Calculated properties

ωB97M-V/SMD//B3LYP-D4 predicts that the first intermediate in the aqueous cleavage of the Si-Ge bond of Si(GeH3)(OH)2-GeH3 (a cluster model of SiGe) by water (6 further explicit waters, in pure water, associative path; at this point: adduct) has a Wiberg bond order (WBO) of the silicon–germanium bond to the leaving group of 0.79, a charge of the central Si in Knizia's intrinsic atomic orbital scheme of 1.23 e and a charge of the departing Ge atom in the intrinsic atomic orbital basis of 0.03 e.